When orthorhombic Co5Ga3 in Cmmm is calculated with r²SCAN, the magnetic moment is 0.76 Bohr magnetons per atom.
When PaCoGe in F-43m is calculated with r²SCAN, the magnetic moment is 0.00 Bohr magnetons per atom.
We ran r²SCAN on ScRuRhSb in P4/nmm and found that its magnetic moment is 0.00 Bohr magnetons per atom.
When tetragonal CoRh2Zn in P4/mmm is calculated with r²SCAN, the magnetic moment is 0.93 Bohr magnetons per atom.
When tetragonal TiAsSe in P4/nmm is calculated with r²SCAN+rVV10 (remark: the magnetic order is undecided), the magnetic moment is 0.11 Bohr magnetons per atom.
When tetragonal LuBi2O4Br in P4/mmm is calculated with r²SCANh, the magnetic moment is 0.00 Bohr magnetons per atom.
When monoclinic LaYCl6 in P21/m is calculated with r²SCAN, the magnetic moment is 0.00 Bohr magnetons per atom.
When orthorhombic K2PdTe2 in Immm is calculated with r²SCAN+rVV10, the magnetic moment is 0.00 Bohr magnetons per atom.
When L12 Pt3Zn in Pm-3m is calculated with r²SCAN, the magnetic moment is 0.00 Bohr magnetons per atom.
When K4BeP2 in R-3m is calculated with GGA-PBE, the magnetic moment is 0.00 Bohr magnetons per atom.
We ran r²SCAN+U on orthorhombic AgVSiO5 in Imm2 and found that its magnetic moment is 0.00 Bohr magnetons per atom.
When monoclinic FeRu(PO4)2 in C2/m is calculated with r²SCAN+U, the magnetic moment is 0.00 Bohr magnetons per atom.
We ran GGA-PBE on monoclinic CoAsO4 in P21/c and found that its magnetic moment is 0.00 Bohr magnetons per atom.
When Mn2Fe8Co7B2 in Cmmm is calculated with GGA-PBE, the magnetic moment is 1.96 Bohr magnetons per atom.
We ran r²SCAN on tetragonal TaMo4Sb4 in I4/m and found that its magnetic moment is 0.00 Bohr magnetons per atom.
We ran r²SCAN+U on tetragonal NaTi2SbO6 in P4mm and found that its magnetic moment is 0.00 Bohr magnetons per atom.